Formula & Space group & Case & Method & Remark & Result \\
\hline
GaAlBAs3 & Imm2 & - & r2SCAN+D3(BJ) & - & calculated smallest direct gap 1.015 eV \\
tetragonal Ag1 Pt9 Y2 & #123 & point defect Ag$_{\mathrm{Pt}}^{0}$ (site 4 of 4), 24-atom cell, chemical potentials of the pure elements & PBEsol & - & formation enthalpy 0.23 eV \\
orthorhombic As1 Ga1 In1 P1 & #17 & point defect Sb$_{\mathrm{As}}$, 1 of 8 replaced & vdW-DF2 & - & ΔE$_{sub}$ 0.49 eV \\
monoclinic Pt16 Sn2 W9 & #5 & dopants on mutually distant sites & HSE06 & doubtful: it includes the strain energy of another functional's geometry & binding energy E$_{b}$ of the defect pair (negative for attraction) 0.260 eV \\
InGa4P4As & Cm & (010) surface, 5.9 Å film & PBEsol & - & E$_{surf}$ 0.83 J/m² \\
tetragonal Cu1 Ti1 Zr2 & #123 & - & PBEsol & - & Debye temperature Θ$_{D}$ from the average sound velocity 332.7 K \\
tetragonal Fe3 Sc1 Ti2 & #123 & - & MACE-MPA-0 (machine-learned potential) & - & minimum optical phonon frequency ω$_{min}$ at the Γ point (imaginary modes negative) 113.2 cm^-1 \\
monoclinic Pb3 S4 Sn1 & #11 & (010) slab, 8.3 Å thick film & LDA & - & calculated E$_{gap}$ 1.17 eV \\
USOCl2 & R3m & - & LDA+U & doubtful: the cell and its end members may not have kept one structure & energy relative to the composition-weighted average of UO$_{2}$Cl$_{2}$ and US$_{2}$Cl$_{2}$ in their R$\bar{3}$m forms 26.00 meV per atom \\
tetragonal Ca3 Se4 Sn1 & #123 & (110) slab, 11.8 Å thick film & HSE06 & - & calculated E$_{gap}$ 1.98 eV \\
tetragonal Hf1 In1 Ir2 & #139 & (100) slab, 4.3 Å thick film & PBEsol & - & workfunction 4.46 eV \\
orthorhombic Fe6 Ga4 Ge3 Si5 & #38 & - & r2SCAN & - & mean nearest-neighbour (NN) distance of germanium for a coordination number of 7 2.482 angstrom \\